Simulation summary

ruthenium cobalt silicide Ru2Co3Si10 (space group R-3m), under 5 GPa pressure by r²SCAN → average DOS within approximately ±0.4 eV of the Fermi level 0.355 states/eV per atom
FeNi2Au (space group R-3m), -1.5% biaxial strain in the (0001) plane by PBEsol → average DOS within approximately ±0.2 eV of the Fermi level 0.860 states/eV per atom, average electron speed at the Fermi level 3.834 10⁵ m/s, spin polarization ratio near the Fermi energy -60.53 %, maximum local spin moment 2.650 μ_B, E_strain 6.152 meV/atom, avg. in-plane stress (+ = tension) -5.583 GPa
As3Ga2PSb2 (space group F-43m) by revTPSS (remark: doubtful: it includes the strain energy of another functional's geometry) → formation enthalpy 0.21 eV per atom
cobalt(II) telluride (CoTe) (space group I4/m) by LDA (VWN) → average DOS within approximately ±0.2 eV of the Fermi level 0.884 states/eV per atom